DFT results

According to r2SCAN+rVV10, the reaction WF6 → WF5* + F* on amorphous HfO2 with 6.7 OH per nm² (1.19 nm² cell) (remark: one patch of a glass that a learned potential made; other bonds change too) has a q_Bader of the reacting Hf atom at the transition state of 2.75 e, a q_Bader of the reacting O atom at the transition state of -1.12 e, a q_Bader of the reacting W atom at the transition state of 3.40 e and a q_Bader of the reacting F atom at the transition state of -0.76 e.
According to r2SCAN+rVV10, the reaction O-H* + HfCl4 → O-HfCl3* + HCl at a full inhibitor layer of bis(dimethylamino)dimethylsilane (bound by SiMe2(NMe2)2 + H* → SiC4H12N* + C2H7N; 2.1 per nm²), less one molecule per cell, on amorphous SiO2 with 4.1 OH per nm² (1.45 nm² cell) (remark: an unconfirmed saddle; one patch of a glass that a learned potential made; the reference layer relaxed to a lower form; the slab has a lower form) has a q_Bader of the reacting Hf atom at the transition state of 2.54 e and a q_Bader of the reacting Cl atom at the transition state of -0.39 e.